| Crystal | System | Theory | Remark | Result |
|---|---|---|---|---|
| amorphous Ga2O3 | Ga atom (bonded to 4 O; 3.03 Å from the defect) at an O vacancy (charge +2; the missing O was bonded to 3 Ga; nearest metals Ga at 1.9 Å, Ga at 2.4 Å, Ga at 2.7 Å, Ga at 3.0 Å and Ga at 3.2 Å) | r²SCAN | such values missed their lab check; a learned potential made the glass | gallium-71 quadrupolar coupling C_Q -16.0 MHz; η_Q 0.49 |
| amorphous mixed oxide of indium, gallium and zinc in the atomic proportions 1:4:1 | Ga atom (with a share of the trapped electrons; neighbours O at 1.88, 1.89 and 1.93 Å; nearest metal Ga at 2.60 Å; 1.42 Å from the defect) at an O vacancy (charge 0; the missing O was bonded to 3 Ga; nearest metals Ga at 1.4 Å, Ga at 1.7 Å, Ga at 2.4 Å, Ga at 3.5 Å and In at 3.6 Å) | HSE06 on r²SCAN geometries | such values missed their lab check; a learned potential made the glass; the sign means little, as η is near 1 | gallium-71 quadrupolar coupling C_Q -15.4 MHz; η_Q 0.84 |
| amorphous gallium-zinc oxide (1:1 Ga:Zn) | Ga atom (bonded to 4 O; 2.94 Å from the defect) at an O vacancy holding one H (charge -1; as H on metal; the missing O was bonded to 1 Ga and 2 Zn; nearest metals Zn at 1.5 Å, Zn at 2.1 Å, Ga at 2.7 Å, Ga at 2.9 Å and Ga at 3.4 Å) | LAK on r²SCAN geometries | such values missed their lab check; a learned potential made the glass; metals trap two of the electrons | gallium-71 quadrupolar coupling C_Q -10.7 MHz |
| amorphous indium-gallium oxide (1:1 In:Ga) | Ga atom (bonded to 4 O; 3.48 Å from the defect) at an O vacancy with one H 3.0 Å away (charge +1; as H on metal; the missing O was bonded to 2 In and 2 Ga; the metals nearest to the vacant site are In at 2.2 Å, Ga at 2.4 Å, Ga at 2.4 Å, In at 2.8 Å and Ga at 3.4 Å) | HSE06 on r²SCAN geometries | such values missed their lab check; a learned potential made the glass | gallium-71 quadrupolar coupling C_Q -15.0 MHz |
| amorphous indium-gallium oxide (1:5 In:Ga) | Ga atom (bonded to 4 O; 3.50 Å from the defect) at interstitial H (charge -1; as a hydroxyl; nearest metals Ga at 2.2 Å, In at 2.6 Å, Ga at 2.8 Å, Ga at 2.8 Å and Ga at 3.1 Å) | LAK on r²SCAN geometries | such values missed their lab check; a learned potential made the glass; metals trap two of the electrons, and in HSE06 such forms are almost never as stable as charge +1; includes a lasting rearrangement of the glass | gallium-71 quadrupolar coupling C_Q 21.4 MHz |
| amorphous Ga-Zn oxide (Ga:Zn = 2:1) | Ga atom (bonded to 4 O; 3.92 Å from the defect) at an O vacancy with one H 2.0 Å away (charge -1; as H on metal; the missing O was bonded to 2 Ga and 2 Zn; the metals nearest to the vacant site are Ga at 1.5 Å, Zn at 1.6 Å, Ga at 2.0 Å, Zn at 2.7 Å and Zn at 2.8 Å) | HSE06 on r²SCAN geometries | such values missed their lab check; a learned potential made the glass; metals trap two of the electrons | gallium-71 quadrupolar coupling C_Q -20.5 MHz |
| amorphous mixed oxide of indium, gallium and zinc in the atomic proportions 2:3:1 | Ga atom (bonded to 4 O; 3.72 Å from the defect) at interstitial H (charge -1; as a hydroxyl; nearest metals Ga at 2.3 Å, Ga at 2.3 Å, Ga at 2.7 Å, In at 2.8 Å and In at 2.9 Å) | r²SCAN | such values missed their lab check; a learned potential made the glass; metals trap two of the electrons, and in HSE06 such forms are almost never as stable as charge +1 | gallium-71 quadrupolar coupling C_Q 18.9 MHz; η_Q 0.83 |
| amorphous In-Ga-Zn oxide (In:Ga:Zn = 1:2:1) | Ga atom (bonded to 5 O at 1.86 to 1.96 Å), defect-free, quenched sample 5 | r²SCAN with semicore states | such values missed their lab check; a learned potential made the glass | gallium-71 quadrupolar coupling C_Q 8.8 MHz |